{"formula": "Cs2IrO6Sn", "sg": "P-3m1", "xc": "r²SCAN", "D_calc [g/cc]": 5.67, "cohesive energy per atom [eV per atom]": 4.18, "Fermi-level density of states [per eV per atom]": 0.421}